- rhombohedral SnCaGeP2 (space group R3m): HSE03 theoretical VBM–CBM gap 0.23 eV